Crystal  Space group  Functional  Result
La2Y2Au3  I213  DFT-r2SCAN  calculated band gap in the presence of spin-orbit coupling 0.00 eV
BaCa2Ga2Al2  R-3m  DFT-r2SCAN  electric field gradient Vzz at Ba -3.76 ×10²¹ V/m²; EFG asymmetry parameter η at the Ba site 0.00; size of the Ba NMR quadrupolar coupling CQ 21.5 MHz; Ba NQR frequency ν_NQR (highest line) 10.7 MHz; electric field gradient Vzz at Ca 2.01 ×10²¹ V/m²; EFG asymmetry parameter η at the Ca site 0.00
SnVBr₄  P2/m  r2SCAN+U+rVV10  V-site μ_spin magnitude (incl. SOC) 2.61 μ_B; net spin moment μS from a spin-orbit calculation 3.00 μB per formula unit
CePt₂B  P6₂22  DFT-r2SCAN  E_form -0.98 eV per atom